Computed values

Crystal & Space group & Case & Method & Remark & Result \\
\hline
wurtzite GaN & P63mc & F on N's site next to O on N's site & HSE & - & transition level ε(3+/+) measured from the VBM 2.04 eV; transition level ε(3+/+) measured down from the CBM 1.16 eV \\
polar orthorhombic HfO$_{2}$ & Pca2$_{1}$, orthorhombic & Y$_{\mathrm{Hf}}$–Sr$_{\mathrm{Hf}}$ center & HSE & the host may rearrange around Sr_Hf–Y_Hf(+1) & transition level ε(+/0) measured from the VBM 0.64 eV; transition level ε(+/0) measured down from the CBM 5.44 eV \\
beta-HfMo2O8 & C2/c & interstitial O & HSE & - & transition level ε(2+/0) measured from the VBM 1.82 eV; transition level ε(2+/0) measured down from the CBM 2.56 eV; transition level ε(0/2−) measured from the VBM 3.32 eV; transition level ε(0/2−) measured down from the CBM 1.05 eV \\
α-Al2O3 & R-3c & Zn on Al's site next to interstitial Cu & PBE0 & Zn_Al–Cu_i(+2) can rearrange into a lower defect; Zn_Al–Cu_i can rearrange into a lower defect & transition level ε(2+/+) measured from the VBM 1.56 eV \\
orthorhombic MgBaTe$_{2}$O$_{7}$ & Ama2, orthorhombic & S$_{\mathrm{O}}$, Wyckoff site 8c, atomic coordinates 0.01, 0.14, 0.69 & DD-RSH-CAM & - & transition level ε(2+/0) measured from the VBM 2.48 eV; transition level ε(2+/0) measured down from the CBM 2.83 eV \\
orthorhombic BiSbSe$_{3}$ & - & Se$_{\mathrm{Sb}}$ & r2SCAN+rVV10 with HSE06 band edges & - & transition level ε(+/0) measured from the VBM 0.73 eV; transition level ε(+/0) measured down from the CBM 0.60 eV; transition level ε(0/−) measured from the VBM 0.81 eV; transition level ε(0/−) measured down from the CBM 0.53 eV \\
tetragonal Ga$_{3}$Ru & P4$_{2}$/mnm, tetragonal & C$_{\mathrm{Ga}}$, Wyckoff site 4c, atomic coordinates 0, 0.5, 0 & DD-RSH-CAM & further charges may be stable & transition level ε(+/0) measured from the VBM 0.58 eV; transition level ε(+/0) measured down from the CBM 0.00 eV \\
orthorhombic AlHg$_{2}$CuTe$_{4}$ & Pmn2$_{1}$, orthorhombic & Mg$_{\mathrm{Cu}}$ & HSE & - & transition level ε(+/0) measured from the VBM 1.01 eV; transition level ε(+/0) measured down from the CBM 0.00 eV \\